adsorbed ZrCl4 on bare amorphous Al2O3, coverage 0.90 per nm², reacted: split into ZrCl3 (on Al and O) and Cl (on Al), 1 Zr-Cl bond opened
functional: RPBE-D3//r2SCAN+rVV10
remark: not checked against measurements; one small patch, and a learned potential made the glass; other products may be lower
reactive adsorption energy from the gas (negative if exothermic): -2.66 eV

Ti(NMe2)4 adsorbed on Ge(100)-(2×1), with one OH and one H on each dimer, and every OH on the same side of the row, coverage 0.78 per nm², reacted: split into TiC6H19N3O (with OH from the surface, unbound) and C2H6N (on Ge), 1 Ti-N bond opened
functional: rev-vdW-DF2//r2SCAN+rVV10
remark: not checked against measurements; other products may be lower
reactive adsorption energy from the gas (negative if exothermic): -1.24 eV

adsorption system of CF3 on hydroxylated TiO2(001) (anatase), 4.7 terminal OH nm^-2, coverage 0.78 per nm², reacted: split into COF2 (with O from the surface, unbound) and F (on Ti), 1 C-F bond opened
functional: rev-vdW-DF2//r2SCAN+rVV10
remark: not checked against measurements; electrons probably enter the slab's conduction band, so it's sensitive to the cell and method; the real surface's reconstruction is left out; other products may be lower
reactive adsorption energy from the gas (negative if exothermic): -2.37 eV

bare m-ZrO2(001) with adsorbed BCl3, coverage 0.93 per nm², reacted: split into BCl2 (on O and Zr) and Cl (on Zr), 1 B-Cl bond opened
functional: RPBE-D3//r2SCAN+rVV10
remark: not checked against measurements; the surface is metastable, as it has a lower form; other products may be lower
reactive adsorption energy from the gas (negative if exothermic): -3.34 eV

CO2 adsorbed on GaN(0001), with NH2 on three in four of the top Ga atoms and NH3 on the rest, coverage 0.95 per nm², reacted: CH2NO2 (with NH2 from the surface, on Ga)
functional: HSE06-D3//r2SCAN+rVV10
remark: not checked against measurements; the slab has an unscreened polarization field; other products may be lower
reactive adsorption energy from the gas (negative if exothermic): -0.79 eV

XeF2 on fluorinated cubic bixbyite In2O3(111) with F_br at 3.4 nm⁻², coverage 0.56 per nm², reacted: split into XeF (on O) and F (on In), 1 Xe-F bond opened
functional: rev-vdW-DF2//r2SCAN+rVV10
remark: not checked against measurements; other products may be lower
reactive adsorption energy from the gas (negative if exothermic): -0.88 eV

InMe3 adsorbed on bare Ni(100), coverage 1.04 per nm², reacted: split into InCH3 (on Ni) and 2 × CH3 (on Ni), 2 In-C bonds opened
functional: vdW-DF2
remark: the same calculation in r2SCAN+rVV10 missed its lab check; other products may be lower
reactive adsorption energy from the gas (negative if exothermic): -1.72 eV

acetylacetone (enol) adsorbed on bare amorphous HfO2, coverage 0.84 per nm², reacted: split into C5H7O2 (on Hf) and H (on O), 1 O-H bond opened
functional: HSE06-D3//r2SCAN+rVV10
remark: not checked against measurements; one small patch, and a learned potential made the glass; other products may be lower
reactive adsorption energy from the gas (negative if exothermic): -2.81 eV